monoclinic tantalum dioxyfluoride (TaO2F) (No. 9) by r2SCAN -> high-frequency relative permittivity 3.96, frequency of the lowest-lying optic mode at the zone centre 60 cm^-1, wavenumber of the highest vibrational mode at the Brillouin zone center with TO–LO splitting 1070 cm^-1, mean wavenumber of the polar vibrational modes 134 cm^-1
rhombohedral YbZrO3 (No. 161) by r2SCAN -> high-frequency relative permittivity 8.71, frequency of the lowest-lying optic mode at the zone centre 100 cm^-1, wavenumber of the highest vibrational mode at the Brillouin zone center with TO–LO splitting 681 cm^-1
IrSI (F-43m) by r2SCAN -> high-frequency relative permittivity 8.42, frequency of the lowest-lying optic mode at the zone centre 70 cm^-1, wavenumber of the highest vibrational mode at the Brillouin zone center with TO–LO splitting 378 cm^-1, Pekar factor 1/ε∞ − 1/ε_0 0.0065
hexagonal CsV3O6(SeO3)2 (No. 173) by r2SCAN -> high-frequency relative permittivity 4.21, frequency of the lowest-lying optic mode at the zone centre 49 cm^-1, wavenumber of the highest vibrational mode at the Brillouin zone center with TO–LO splitting 974 cm^-1, mean wavenumber of the polar vibrational modes 142 cm^-1
orthorhombic LiAuSe (No. 67) by r2SCAN -> high-frequency relative permittivity 6.31
triclinic LiBiCl4 (No. 2) by r2SCAN -> high-frequency relative permittivity 3.84
orthorhombic Sc3IF8 (No. 38) by r2SCAN -> high-frequency relative permittivity 2.45, lowest optic-mode frequency ω_opt,min 36 cm^-1, wavenumber of the highest vibrational mode at the Brillouin zone center with TO–LO splitting 619 cm^-1, maximum refractive index n over all polarization directions 1.64, maximum principal-axis Born charge Z* for Sc 4.55 e
LaBeB3O7 (Pc) by PBEsol -> high-frequency relative permittivity 3.77, frequency of the lowest-lying optic mode at the zone centre 81 cm^-1, wavenumber of the highest vibrational mode at the Brillouin zone center with TO–LO splitting 1204 cm^-1, mean wavenumber of the polar vibrational modes 139 cm^-1
Ca(SCN)2 (Immm) by r2SCAN -> high-frequency relative permittivity 3.32
rhombohedral Pb2SeI2 (No. 166) by r2SCAN -> high-frequency relative permittivity 8.07
rhombohedral K2Sn2O3 by r2SCAN -> high-frequency relative permittivity 4.63, lowest optic-mode frequency ω_opt,min -47 cm^-1, wavenumber of the highest vibrational mode at the Brillouin zone center with TO–LO splitting 756 cm^-1
tetragonal Ra2ZrSe4 (No. 139) by r2SCAN -> high-frequency relative permittivity 7.43